cubic gallium arsenide, defect pair of B incorporated on the Ga sublattice and a vacancy on the Ga sublattice (B_Ga–V_Ga), charge -1, spin 1, about Cs symmetry, nucleus: As with 3 Ga at 2.44 to 2.46 Å, 3.78 Å from the atom with the most spin, mean of 2 alike
functional: DD-PBE0 on HSE06 geometries
Voronoi spin population of the atom: 0.312 electrons

amorphous In-Ga oxide (In:Ga = 1:5), Ga atom (neighbours O at 1.84, 1.85 and 1.87 Å; H at 1.58 Å; nearest metal Ga at 2.90 Å; 1.58 Å from the defect) at an O vacancy with one H 3.0 Å away (charge -1; as H on metal; the missing O was bonded to 3 Ga; the metals nearest to the vacant site are Ga at 1.4 Å, Ga at 1.7 Å, Ga at 2.2 Å, Ga at 3.5 Å and Ga at 3.5 Å)
functional: HSE06 on r²SCAN geometries
remark: such values missed their lab check; a learned potential made the glass; metals trap two of the electrons, and in HSE06 such forms are almost never as stable as charge +1; includes a lasting rearrangement of the glass
⁷¹Ga quadrupole coupling C_Q (eQV_zz/h): 8.1 MHz
EFG asymmetry parameter η: 0.74

wurtzite aluminum nitride, defect pair of Zn incorporated on the Al sublattice and a vacancy on the N sublattice (Zn_Al–V_N), charge +1, spin 1/2, about Cs symmetry, nucleus: Al with 4 N at 1.84 to 1.90 Å, 3.14 Å from the atom with the most spin
functional: r²SCAN on HSE06 geometries
aluminum-27 nuclear quadrupole coupling eQV_zz/h: -3.68 MHz
Voronoi spin population of the atom: 0.001 electrons

Ru5 cluster adsorbed on monolayer MoTe2, unreacted with the surface
functional: GGA-PBEsol
remark: the same calculation in r2SCAN+rVV10 missed its lab check; rests on an intact structure that is metastable against reacting with the surface; the flat form isn't level
E(heaped or upright) − E(flat-lying): -0.84 eV

SiO2 on Si0.5Ge0.5(001) pseudomorphic to Si, Si dangling bond (backed by two Si and one Ge, a centre of the Pb family) near the interface, 0.9 Å into the Si0.5Ge0.5 from interface 1, total charge 0, reaction: Si• + HCl → Si-Cl + H
functional: HSE
remark: one path at one site in one model; the released atom ends up bonded, not free; the products have a lower arrangement; not checked against measurements
reaction energy, ΔE: -0.28 eV

C (carbon) [Fd-3m], substitutional Au (Au_C), net spin 2 μB at charge -1 and 1 μB at charge -2
functional: HSE
remark: such values missed their lab check
reorganisation energy λ for q = -1, starting at the q = -2 equilibrium geometry: 0.15 eV
Huang-Rhys parameter for charge state -1, from the relaxed geometry of charge state -2: 5.2
effective vibrational energy ħΩ of the charge -1 state along the -1/-2 configuration coordinate: 28 meV
reorganisation energy λ for q = -2, starting at the q = -1 equilibrium geometry: 0.14 eV
Huang-Rhys parameter for charge state -2, from the relaxed geometry of charge state -1: 4.8
effective vibrational energy ħΩ of the charge -2 state along the -1/-2 configuration coordinate: 30 meV

hydroxylated (0001) surface of hexagonal La2O3 with 10.0 OH groups per nm², surface O atom (bonded to 2 La, and to Zr of the adsorbate; 0.2 Å below the adsorbate-free surface's top heavy atom) beside the adsorbed product of the step O-H* + Zr(NEtMe)4 → O-Zr(NEtMe)3* + HNEtMe, coverage 0.83 per nm²
functional: r²SCAN+rVV10
remark: one of several forms of this termination; the surface is metastable, as it has a lower form; the product may have lower forms
smallest bond length d(O–La): 2.50 angstrom
length of the longest oxygen–lanthanum bond: 2.51 angstrom
O(surface)-Zr(adsorbate) bond distance: 1.94 angstrom

reaction Ir(C2H4)2(Cp)* → Ir(C2H4)2* + (Cp)* on Ir(211) precovered with 7.7 O per nm², 1.82 nm² cell
functional: harmonic transition-state theory on optB88-vdW//rev-vdW-DF2
remark: the same calculation in rev-vdW-DF2 missed its lab check on clean surfaces' barriers; the barrier may be too high, as the path starts above the reactants' lowest state; a lower path may have been missed; any barrier to entering the layer is left out; DFT didn't follow the whole path; may be too fast, as any rise to the separated fragments isn't counted
log10 of the reactive uptake coefficient at 300 °C, excluding site blocking by the layer: 0.0